DFT-r2SCAN run on double perovskite AgAuCl6Cs2 (#139), Cl-site F (next to 1 Ag), 1 in 24 finished: substitution energy E_sub = -0.90 eV
DFT (LDA) run on Mg2Pd3Y (#123), neutral O interstitial, 24-atom cell finished: N(E) within ~0.4 eV of EF = 0.389 states/eV per atom
DFT (LDA) run on RbSbSr (#129), (100) slab, 5.6 Å film finished: computed band-gap energy = 0.68 eV
DFT-r2SCAN run on Al3FeZr2 (#194), Al-site Ni, 1 in 18 (remark: not the ground state) finished: N(E) within ~0.4 eV of EF = 0.703 states/eV per atom, DOS spin polarization near EF = 3.20 %, total magnetic moment per cell = 6.371 Bohr magnetons, maximum atom-resolved spin moment = 2.228 Bohr magnetons
DFT-HSE06 run on YWN3 (P21/m), Hf substituting for Y, 1 in 8 finished: computed E_gap (HOMO-LUMO) = 0.000 eV
DFT-PBEsol run on MoSi2-type AlAu2 (#139), Al-site As, 1 in 9 finished: N(E) within ~0.4 eV of EF = 0.258 states/eV per atom
AM05 run on AuBiMg2Pd4 (#166), (11-20) slab, 9.1 Å film finished: N(E) within ~0.2 eV of EF = 0.400 states/eV per atom
mTASK run on Ba2CaS3 (#164) finished: computed width of the largest electronic gap close to EF = 4.080 eV, computed E_gap (HOMO-LUMO) = 4.080 eV
optB88-vdW run on CuO5RuSr (#15), neutral vacancy on the Cu sublattice, 32-atom cell, from the pure elements (remark: doubtful: it includes the strain energy of another functional's geometry) finished: ΔEf = 2.08 eV
DFT-PBEsol run on CCrGeMn2 (#140), (100) slab, 5.2 Å film (remark: doubtful) finished: N(E) within ~0.2 eV of EF = 0.681 states/eV per atom, DOS spin polarization near EF = 40.07 %, maximum atom-resolved spin moment = 2.356 Bohr magnetons
DFT (LDA) run on LiLuTe2 (#164), (11-20) slab, 6.3 Å film (remark: doubtful: it includes the strain energy of another functional's geometry) finished: E_surf = 0.80 J/m²
DFT-PBEsol run on YbCeSe3 (Cmcm), (110) surface, 15.2 Å film finished: E_surf = 0.85 J/m²